{"compound": "Zr7RhCdIn", "space_group": "P4/mmm", "method": "DFT-PBEsol", "cell volume per atom [A^3/atom]": 20.5}